DFT results

Crystal & Symmetry & Functional & Remark & Result \\
\hline
tetragonal HoClF₂ & P4₂/mnm, no. 136 & HSE06 & 4f levels left out & computed VBM–CBM gap 7.17 eV \\
monoclinic Ca₂NaHSiO₄ & P2₁, no. 4 & r2SCAN & - & computed Eg (direct) 4.87 eV \\
trigonal Ni₃I₂O₁₂ & P3̄, no. 147 & r2SCAN+U & - & atomic volume 11.7 Å3/atom \\
orthorhombic Ca₂BaF₆ & Immm, no. 71 & HSE06 & - & net magnetization 0.00 μB/atom \\
monoclinic Fe₂O₃ & C2/m, no. 12 & r2SCAN+U+rVV10 & - & spin rotation per unit length along the spiral propagation direction 199 ° per nm; spin-spiral period 18 Å; angular deviation δθ from collinearity for the nearest twisted spin pair in the magnetic spiral 61 ° \\
tetragonal Rb₂SbCl₆ & P4/mmm, no. 123 & HSEsol & - & net magnetization 0.00 μB/atom \\
Rb2Li3AlO4 & Ibam & r2SCAN & - & ρ 3.55 g/cm³; energy above the lowest-energy combination of other phases -29 meV per atom; E_coh 4.34 eV/atom \\
Bi3O3(OH)F2 & P1 & HSE06 & - & computed Eg (direct) 4.34 eV \\